Nb5Te4 (I4/m), Cd substituting for Nb (12-fold site), 1 in 15; rMS-RPBEl; electronic DOS in a window of about ±0.4 eV centered on the Fermi energy 0.664 states/eV per atom
GaAlNAs (P2221, no. 17), antimony-on-arsenic substitution (SbAs), site fraction 1/8; MS-PBEl (remark: doubtful: it includes the strain energy of another functional's geometry); substitution energy 1.6 eV
SrAu2SiSe4 (I222, no. 23); r²SCAN; computed band gap 1.2 eV
HfZr2Ga2 (P4/mbm); LDA (remark: doubtful: it includes the strain energy of another functional's geometry); heat of formation -0.6 eV per atom
calcium pyroniobate (Fd-3m, no. 227), molybdenum-on-niobium substitution (MoNb), site fraction 1/8; r²SCAN; net spin magnetic moment per cell 1 μB
InGaAsSb (P2221), (110) surface, 8.6 Å film; HSE06; computed band gap 1.5 eV
Sn6Ge12Si29P (P1, no. 1); r²SCAN; lattice parameter a 10.52 Å; lattice parameter b 10.52 Å; unit-cell edge length c 11.26 Å
HfZrVSe6 (R3, no. 146); r2SCAN+rVV10 (remark: doubtful: the cells may be in different spin or electronic states, so their differences needn't come from the stated change); electronic DOS in a window of about ±0.4 eV centered on the Fermi energy 0.379 states/eV per atom; spin polarization near the Fermi level 70.09 %; largest local magnetic moment (spin contribution) 1.462 μB